First-principles data

Ti-Ru-Pt compound Ti2RuPt in Cmcm by r2SCAN meta-GGA => electrons per atom (filled shells, Ti 3d) 2.8, band centre from the Fermi level (filled shells, Ti 3d) -2.57 eV, electrons per atom (filled shells, Ru 4d) 7.4, band centre from the Fermi level (filled shells, Ru 4d) -2.82 eV, electrons per atom (filled shells, Pt 5d) 8.8, band centre from the Fermi level (filled shells, Pt 5d) -4.50 eV